Calculated properties

## intermetallic Fe2Co3Pt3Ni4 (P-1, #2)
r2SCAN results
formation energy: -0.11 eV per atom

## metallic rhodium, substitutional vanadium atom, 6.25% V doping
r2SCAN results
density of states within about 0.4 eV of the Fermi level: 1.222 states/eV per atom

## lanthanum copper fluoride (LaCu2F6) (C2/m, #12)
HISS results
net magnetic moment: 0.11 μB per atom

## ordered Cd0.875Hg0.125Se0.875Te0.125 (P3m1, #156), gold-for-cadmium substitution (AuCd) (site 1 of 7), 1 out of 21
PET-OMat-S (machine-learned potential) results
substitution energy: 1.73 eV

## In5GaTeSe5 (P3m1, #156), neutral hydrogen interstitial (H_i), supercell size: 36 atoms, reference: pure elements
MACE-MPA-0+D3(BJ) (machine-learned potential) results
formation energy: 0.73 eV

## intermetallic MgAu5Ag2 (C2/m, #12), zinc-for-magnesium substitution (ZnMg), 1 out of 4
vdW-DF results
density of states within about 0.4 eV of the Fermi level: 0.267 states/eV per atom

## intermetallic LaAg4Sn (F-43m, #216), neutral vacancy on the tin sublattice (VSn), periodic cell with 24 atoms
HSE06 results
density of states within about 0.4 eV of the Fermi level: 0.137 states/eV per atom

## intermetallic ZrAgAl, film with its surfaces parallel to the (001) planes, ≈11-Å-thick layer with the outermost Ag substituted by Hg, indices in the ordered crystal's lattice basis
GAM results
work function: 4.17 eV

## TiS (P63/mmc), (11-20) surface, 14.4 Å film
r2SCAN results
density of states within about 0.2 eV of the Fermi level: 0.719 states/eV per atom

## niobium iridium palladium silicide (Nb2IrPdSi2) (Pmc21, #26), arsenic-for-silicon substitution (AsSi) (site 1 of 2), 1 out of 8
HSE06 results
substitution energy: 0.88 eV

## calcium gallium germanide (Ca3Ga2Ge2) (Immm, #71), (010) face, film thickness 11.1 Å
HSE06 results
work function: 3.58 eV

## intermetallic YRhGa (Pnma, #62), (010) face, film thickness 8.5 Å
PET-OMAD-S (machine-learned potential) results
surface energy: 1.39 J/m²